Computed values

Ni4AlGe [Pmc21]
functional: HISS
DOS near EF (about ±0.4 eV): 0.244 states/eV per atom

Ca2BiSb [R3m], neutral Ca vacancy (site 2 of 2), 32-atom cell
functional: hybrid DFT (HSE06)
DOS near EF (about ±0.4 eV): 0.189 states/eV per atom

Ga4VO8 [C2/m]
functional: r2SCAN-L
maximum local spin moment: 0.985 Bohr magnetons

BaIrPtS4O2 [C2]
functional: DFT (r2SCAN)
formation energy: -0.84 eV per atom

CsLaPbF6 [P3], neutral lithium interstitial defect (Li_i), 27-atom supercell, referenced to the pure elements
functional: GAM
remark: doubtful: it includes the strain energy of another functional's geometry
formation energy E_f: 0.79 eV

Rh2Zn [I4/mmm]
functional: hybrid DFT (HSE06)
computed energy gap: 0.00 eV

Rh2PdZn3 [P4/mmm]
functional: PET-MAD-S 1.6 (machine-learned potential)
Hill shear modulus: 67.05 GPa
Hill Young's modulus EH: 176.1 GPa
elastic constant C11: 210.1 GPa
elastic constant C12: 135.7 GPa
elastic constant C13: 125.4 GPa
elastic constant C33: 222.2 GPa

CsYCdBr6 [P312], (11-20) face, film thickness 10.7 Å
functional: SOGGA
electron affinity (EA): 3.57 eV

HfV2Ga4 [I4/mmm], (101) face, film thickness 8.0 Å
functional: r2SCAN+D3(BJ)-ATM+SOC
work function φ: 4.66 eV

CaNiSb2 [P4/nmm]
functional: hybrid DFT (HSE06)
remark: doubtful
DOS near EF (about ±0.2 eV): 0.398 states/eV per atom

BaCu2P2 [I4/mmm], (100) face, film thickness 7.9 Å
functional: DFT (r2SCAN)
remark: doubtful
DOS near EF (about ±0.2 eV): 0.487 states/eV per atom

CsGdCdSe3 [Cmcm]
functional: DFT (r2SCAN)
maximum local spin moment: 7.014 Bohr magnetons

Ir4Sb3AsS4 [R3]
functional: PET-OMat-S (machine-learned potential)
Hill shear modulus: 89.72 GPa
Hill Young's modulus EH: 221.5 GPa
highest Γ-point phonon frequency of the simulation cell: 364.3 cm-1
ΔE_mix vs. P213 IrSbS and P213 IrAsS: 19.45 meV per atom
Hill-averaged Poisson ratio: 0.234
longitudinal sound velocity vl (polycrystalline): 5.071 km s⁻¹

La3TiAl2O9 [Cmmm]
functional: PBEsol+DMFT
largest persistent d-electron local moment in the paramagnet: 0.723 Bohr magnetons
maximum instantaneous local moment of a d shell: 1.345 Bohr magnetons

Sc2AgGa [Fm-3m]
functional: hybrid DFT (HSE06)
DOS near EF (about ±0.4 eV): 0.479 states/eV per atom

Pd9CuIn2 [P4/mmm], neutral vacant palladium site (VPd) (site 1 of 4), 24-atom supercell, referenced to the pure elements
functional: WC
remark: doubtful: it includes the strain energy of another functional's geometry
formation energy E_f: 1.45 eV

MoGa5 [C2/c], tin dopant on a gallium site (SnGa) (10-fold site), 1 in every 30 substituted
functional: DFT (r2SCAN)
unit-cell parameter a: 8.889 Å
lattice parameter b: 5.131 Å
cell length c: 8.986 Å
⟨d⟩ from the doped site to its 10 NNs: 2.889 Å
relative variation of the volume per atom: 1.999 %

MoRu2 [C2/m], (110) face, film thickness 10.5 Å
functional: DFT (PBEsol)
work function φ: 4.23 eV

Al5PSb4 [R3m], (11-20) face, film thickness 4.3 Å
functional: hybrid DFT (HSE06)
surface formation energy: 0.49 J m⁻²

BaCa4Te5 [C2/m], (110) face, film thickness 8.6 Å
functional: DFT (LDA)
remark: doubtful: it includes the strain energy of another functional's geometry
surface formation energy: 0.73 J m⁻²

cesium tin fluoride [Pnma], neutral vacant cesium site (VCs), 40-atom supercell, referenced to the pure elements
functional: hybrid DFT (HSE06)
remark: doubtful: it includes the strain energy of another functional's geometry
formation energy E_f: 4.68 eV

Ba7ZrCa4Au4 [Cm], middle dopant–dopant configuration
functional: DFT (r2SCAN)
DOS near EF (about ±0.4 eV): 0.992 states/eV per atom

VMo2NbSe8 [P-6m2], neutral vacant selenium site (Va_Se) (site 1 of 4), 36-atom supercell, referenced to the pure elements
functional: hybrid DFT (HSE06)
remark: doubtful: it includes the strain energy of another functional's geometry
formation energy E_f: 3.34 eV

CsTaP2O8 [C2/m]
functional: DFT (PBEsol)
computed energy gap: 3.43 eV